Simulation summary

With r2SCAN, we obtain for BiIr2O6 (P-31m, No. 162) an energy lowering from the most stable collinear to a spiral spin structure of 0.0 meV per magnetic atom, a portion of the energy cost of twisting the magnetic order offset by frustrated couplings of 0.00 %, an angle away from parallel or antiparallel alignment for the spiral's nearest rotating spins of 0.00 deg and a spin-spiral rotation angle per unit length of 0 ° per nm.

With r2SCAN, we obtain for CaCd2Cl6 (C2/m) a net magnetic moment μ of 0.0 μ_B/atom.

With r2SCAN, we obtain for Ni6Ir (R-3) a volume of 11 Å3/atom.

With r²SCAN+rVV10, we obtain for ScAlNb2Te6 (Pnma, No. 62) a computed energy gap of 0.0 eV.